When AgMg5O6 (silver magnesium oxide) (space group No. 12) is calculated with r²SCAN, the elastic constant (C46) is -7.5 GPa.
When Ag2InSnS4 (space group Pmn21) is calculated with r2SCAN+rVV10, the elastic constant (C44) is 8.8 GPa, the elastic constant (C55) is 11.3 GPa and the elastic constant (C66) is 10.5 GPa.
We ran r²SCAN on MgRuBi intermetallic (space group No. 139) and found that its elastic constant (C11) is 164 GPa, its elastic constant (C12) is 33.7 GPa, its elastic constant (C13) is 44.4 GPa, its elastic constant (C33) is 125 GPa, its elastic constant (C44) is 26.0 GPa and its elastic constant (C66) is 63.4 GPa.
We ran r²SCAN on Y3Ni7Ga2 intermetallic (space group No. 166) and found that its elastic constant (C11) is 216 GPa, its elastic constant (C12) is 89.1 GPa, its elastic constant (C13) is 87.4 GPa, its elastic constant (C33) is 245 GPa, its elastic constant (C44) is 58.8 GPa and its elastic constant (C14) is 12.0 GPa.
We ran r2SCAN+rVV10 on BaYAuTe3 (space group Cmcm) and found that its elastic constant (C11) is 86.3 GPa, its elastic constant (C12) is 33.1 GPa, its elastic constant (C13) is 18.5 GPa, its elastic constant (C22) is 61.0 GPa, its elastic constant (C23) is 27.6 GPa and its elastic constant (C33) is 80.3 GPa.
When La2MgRh4Ga3 intermetallic (space group No. 115) is calculated with r²SCAN, the elastic constant (C11) is 163 GPa, the elastic constant (C12) is 79.6 GPa, the elastic constant (C13) is 98.1 GPa, the elastic constant (C33) is 155 GPa, the elastic constant (C44) is 20.5 GPa and the elastic constant (C66) is 37.7 GPa.
We ran r²SCAN on TiFeGe2 (titanium iron germanide) (space group No. 55) and found that its elastic constant (C11) is 217 GPa, its elastic constant (C12) is 70.5 GPa, its elastic constant (C13) is 83.0 GPa, its elastic constant (C22) is 242 GPa, its elastic constant (C23) is 90.8 GPa and its elastic constant (C33) is 262 GPa.
We ran r²SCAN on Cs3BeF5 (cesium beryllium fluoride) (space group No. 140) and found that its elastic constant (C11) is 37.0 GPa, its elastic constant (C12) is 20.9 GPa, its elastic constant (C13) is 21.4 GPa, its elastic constant (C33) is 50.3 GPa, its elastic constant (C44) is 13.1 GPa and its elastic constant (C66) is 15.6 GPa.
When Hf2Se3 (hafnium selenide) (space group No. 11) is calculated with r²SCAN, the elastic constant (C44) is 51.5 GPa, the elastic constant (C55) is 43.0 GPa, the elastic constant (C66) is 33.9 GPa, the elastic constant (C15) is -0.5 GPa, the elastic constant (C25) is 11.7 GPa and the elastic constant (C35) is 18.5 GPa.
We ran r2SCAN+rVV10 on C4H18N2O9P2Zn (space group No. 2) and found that its elastic constant (C11) is 42.2 GPa, its elastic constant (C12) is 18.2 GPa, its elastic constant (C13) is 22.9 GPa, its elastic constant (C22) is 51.4 GPa, its elastic constant (C23) is 15.6 GPa and its elastic constant (C33) is 50.7 GPa.
When MgZn2Sb2 (space group P-3m1) is calculated with r²SCAN, the elastic constant (C11) is 92.8 GPa, the elastic constant (C12) is 45.7 GPa, the elastic constant (C13) is 25.7 GPa, the elastic constant (C33) is 98.3 GPa, the elastic constant (C44) is 9.5 GPa and the elastic constant (C14) is -3.5 GPa.
When Ba3BiN (barium bismuth nitride) (space group No. 194) is calculated with r2SCAN+rVV10, the elastic constant (C11) is 61.1 GPa, the elastic constant (C12) is 13.8 GPa, the elastic constant (C13) is 8.1 GPa, the elastic constant (C33) is 81.4 GPa and the elastic constant (C44) is 8.2 GPa.
We ran r2SCAN+rVV10 on C3H13CaO11P (space group No. 4) and found that its elastic constant (C44) is 18.9 GPa, its elastic constant (C55) is 10.6 GPa, its elastic constant (C66) is 18.0 GPa, its elastic constant (C15) is 2.6 GPa, its elastic constant (C25) is -3.2 GPa and its elastic constant (C35) is 1.4 GPa.
We ran r²SCAN on Mg14CoBi (space group P-6m2) and found that its elastic constant (C11) is 74.0 GPa, its elastic constant (C12) is 33.0 GPa, its elastic constant (C13) is 22.3 GPa, its elastic constant (C33) is 77.8 GPa and its elastic constant (C44) is 18.6 GPa.
When SrCa2ZnO4 (strontium calcium zinc oxide) (space group No. 63) is calculated with r²SCAN, the elastic constant (C11) is 221 GPa, the elastic constant (C12) is 66.3 GPa, the elastic constant (C13) is 56.2 GPa, the elastic constant (C22) is 214 GPa, the elastic constant (C23) is 54.4 GPa and the elastic constant (C33) is 181 GPa.
When YCu2Ga5 intermetallic (space group No. 71) is calculated with r²SCAN, the elastic constant (C11) is 152 GPa, the elastic constant (C12) is 61.4 GPa, the elastic constant (C13) is 53.0 GPa, the elastic constant (C22) is 189 GPa, the elastic constant (C23) is 70.4 GPa and the elastic constant (C33) is 147 GPa.
When Ba3InAlSi2 (barium indium aluminum silicide) (space group No. 44) is calculated with r²SCAN, the elastic constant (C44) is 21.2 GPa, the elastic constant (C55) is 13.3 GPa and the elastic constant (C66) is 30.9 GPa.
We ran r²SCAN on SrPd4As2 (strontium palladium arsenide) (space group No. 65) and found that its elastic constant (C44) is 43.9 GPa, its elastic constant (C55) is 8.2 GPa and its elastic constant (C66) is 49.1 GPa.
When Zn2Sn3O8 (zinc tin oxide) (space group No. 12) is calculated with r²SCAN (remark: elastically unstable), the elastic constant (C11) is 165 GPa, the elastic constant (C12) is 62.1 GPa, the elastic constant (C13) is 95.3 GPa, the elastic constant (C22) is 318 GPa, the elastic constant (C23) is 106 GPa and the elastic constant (C33) is 279 GPa.
We ran r²SCAN on LaPt3S4 (lanthanum platinum sulfide) (space group No. 223) and found that its elastic constant (C11) is 176 GPa, its elastic constant (C12) is 100 GPa and its elastic constant (C44) is 42.5 GPa.
We ran r2SCAN+rVV10 on MnN2O2 (space group No. 11) and found that its elastic constant (C11) is 150 GPa, its elastic constant (C12) is 28.1 GPa, its elastic constant (C13) is 5.0 GPa, its elastic constant (C22) is 181 GPa, its elastic constant (C23) is 2.3 GPa and its elastic constant (C33) is 7.9 GPa.
We ran r²SCAN on FeRh6Al5 intermetallic (space group No. 65) and found that its elastic constant (C44) is 122 GPa, its elastic constant (C55) is 122 GPa and its elastic constant (C66) is 102 GPa.
We ran r2SCAN+rVV10 on BaRuP (barium ruthenium phosphide) (space group No. 129) and found that its elastic constant (C11) is 131 GPa, its elastic constant (C12) is 37.5 GPa, its elastic constant (C13) is 14.7 GPa, its elastic constant (C33) is 41.6 GPa, its elastic constant (C44) is 3.8 GPa and its elastic constant (C66) is 77.2 GPa.
We ran r²SCAN on Sc6P5Se (space group No. 12) and found that its elastic constant (C44) is 83.0 GPa, its elastic constant (C55) is 82.8 GPa, its elastic constant (C66) is 71.1 GPa, its elastic constant (C15) is -16.4 GPa, its elastic constant (C25) is 17.0 GPa and its elastic constant (C35) is 0.0 GPa.